Relaxed structures from a DFT study of CoCp(CO)2 adsorbed on Si0.5Ge0.5(100)-(2×1), with one H on each dimer atom

They can include metastable forms and reference structures, such as a clean host or a free molecule. Learned potentials proposed many of the starting structures, and made any amorphous part.

A slab (C7CoGe28H29O2Si28), relaxed in r2SCAN+rVV10 with the first 32 atoms held:
95
Lattice="11.0667 0 0 0 11.0667 0 0 0 32" pbc="T T F"
H 3.598 0.842 5.015
H 9.121 0.841 5.006
H 4.704 1.916 5.021
H 10.257 1.954 5.036
H 0.807 3.582 5.037
H 6.372 3.599 5.017
H 1.93 4.685 5.029
H 7.483 4.721 5.046
H 9.133 6.326 5.044
H 3.584 6.371 5
H 4.724 7.489 5.036
H 10.237 7.505 5.044
H 0.831 9.102 5.049
H 6.342 9.119 5.042
H 1.928 10.234 5.017
H 7.467 10.225 5.018
Ge 2.767 0 5.959
Ge 8.3 0 5.959
Si 0 2.767 5.959
Ge 5.533 2.767 5.959
Ge 2.767 5.533 5.959
Si 8.3 5.533 5.959
Si 0 8.3 5.959
Si 5.533 8.3 5.959
Si 1.383 1.383 7.343
Ge 6.917 1.383 7.343
Si 4.15 4.15 7.343
Ge 9.683 4.15 7.343
Si 1.383 6.917 7.343
Si 6.917 6.917 7.343
Ge 4.15 9.683 7.343
Ge 9.683 9.683 7.343
Si 2.725 2.807 8.675
Si 0.05 5.513 8.704
Ge 5.533 5.532 8.72
Ge 2.753 8.278 8.742
Si 8.258 8.304 8.688
Si 5.55 11.047 8.715
Ge 11.062 0.046 8.759
Ge 8.333 2.74 8.787
Ge 4.119 1.384 9.986
Ge 9.665 6.902 9.985
Si 1.369 4.127 10.135
Si 6.933 4.162 10.06
Si 1.392 9.701 10.054
Si 9.715 1.397 10.231
Ge 4.163 6.917 10.221
Ge 6.907 9.666 10.171
Ge 5.536 2.774 11.367
Si 8.279 5.546 11.353
Ge 11.053 8.324 11.364
Si 2.763 11.058 11.351
Si 0.038 2.763 11.579
Ge 2.732 5.489 11.616
Si 5.538 8.303 11.639
Ge 8.341 11.058 11.64
Si 1.46 1.287 12.824
Ge 9.631 4.239 12.84
Si 6.989 6.836 12.846
Si 4.077 9.775 12.824
Ge 6.828 1.437 12.939
Ge 1.288 6.985 12.927
Si 9.782 9.606 12.918
Ge 4.227 4.073 12.951
Si 4.987 0.449 14.103
Si 6.065 5.076 14.119
Si 10.525 6.045 14.13
Ge 8.801 7.776 14.121
Ge 2.269 8.876 14.121
Si 0.513 10.591 14.074
Ge 3.258 2.176 14.152
Ge 7.782 3.33 14.155
H 5.331 0.004 15.481
H 5.724 5.487 15.512
H 10.861 5.642 15.527
H 0.173 11.001 15.469
H 8.132 0.127 15.636
H 2.832 2.516 15.587
H 8.214 2.999 15.589
H 8.381 8.137 15.555
H 2.674 8.539 15.566
C 8.161 0.074 16.714
H 6.636 9.587 17.197
H 9.632 1.654 17.271
C 7.375 10.295 17.54
C 8.95 0.876 17.579
Co 6.961 1.187 18.016
O 4.099 1.051 18.084
C 5.248 1.106 18.059
C 6.955 2.9 18.118
O 6.948 4.049 18.18
C 8.7 0.476 18.939
C 7.731 10.527 18.915
H 9.155 0.908 19.817
H 7.297 10.03 19.767

A slab (C7CoGe28H29O2Si28), relaxed in r2SCAN+rVV10 with the first 32 atoms held:
95
Lattice="11.0667 0 0 0 11.0667 0 0 0 32" pbc="T T F"
H 3.598 0.842 5.015
H 9.121 0.841 5.006
H 4.704 1.916 5.021
H 10.257 1.954 5.036
H 0.807 3.582 5.037
H 6.372 3.599 5.017
H 1.93 4.685 5.029
H 7.483 4.721 5.046
H 9.133 6.326 5.044
H 3.584 6.371 5
H 4.724 7.489 5.036
H 10.237 7.505 5.044
H 0.831 9.102 5.049
H 6.342 9.119 5.042
H 1.928 10.234 5.017
H 7.467 10.225 5.018
Ge 2.767 0 5.959
Ge 8.3 0 5.959
Si 0 2.767 5.959
Ge 5.533 2.767 5.959
Ge 2.767 5.533 5.959
Si 8.3 5.533 5.959
Si 0 8.3 5.959
Si 5.533 8.3 5.959
Si 1.383 1.383 7.343
Ge 6.917 1.383 7.343
Si 4.15 4.15 7.343
Ge 9.683 4.15 7.343
Si 1.383 6.917 7.343
Si 6.917 6.917 7.343
Ge 4.15 9.683 7.343
Ge 9.683 9.683 7.343
Si 2.725 2.806 8.674
Si 0.05 5.513 8.702
Ge 5.533 5.535 8.722
Ge 2.755 8.278 8.742
Si 8.257 8.303 8.688
Si 5.549 11.045 8.714
Ge 11.065 0.044 8.761
Ge 8.332 2.741 8.787
Ge 4.117 1.381 9.983
Ge 9.664 6.899 9.984
Si 1.37 4.13 10.132
Si 6.933 4.164 10.06
Si 1.397 9.701 10.057
Si 9.713 1.396 10.227
Ge 4.166 6.923 10.225
Ge 6.901 9.661 10.17
Ge 5.535 2.771 11.361
Si 8.278 5.547 11.357
Ge 11.05 8.324 11.359
Si 2.772 11.054 11.358
Si 0.038 2.765 11.57
Ge 2.732 5.495 11.615
Ge 8.336 11.053 11.63
Si 5.536 8.305 11.654
Si 1.456 1.291 12.812
Ge 9.636 4.235 12.838
Ge 6.824 1.428 12.927
Ge 4.229 4.074 12.944
Si 6.993 6.839 12.855
Ge 1.286 6.99 12.926
Si 9.774 9.604 12.907
Si 4.08 9.777 12.852
Si 4.991 0.462 14.12
Ge 3.253 2.179 14.139
Ge 7.79 3.306 14.142
Si 6.086 5.056 14.101
Si 10.523 6.045 14.125
Ge 8.803 7.78 14.128
Ge 2.246 8.893 14.121
Si 0.495 10.603 14.058
H 5.343 0.075 15.516
H 5.767 5.432 15.506
H 10.861 5.633 15.52
H 0.153 11.013 15.453
H 2.814 2.523 15.573
H 8.194 2.972 15.588
H 2.896 5.696 15.602
H 8.401 8.148 15.562
H 2.608 8.573 15.578
O 5.486 8.255 15.893
C 2.875 5.649 16.682
C 4.894 7.683 16.701
H 4.46 4.127 17.135
H 1.252 7.101 17.211
C 3.707 4.809 17.494
C 2 6.394 17.53
Co 4.009 6.843 17.901
C 3.393 5.083 18.837
C 2.341 6.07 18.86
C 4.734 7.748 19.167
H 3.867 4.651 19.704
H 1.902 6.493 19.75
O 5.218 8.357 20.014
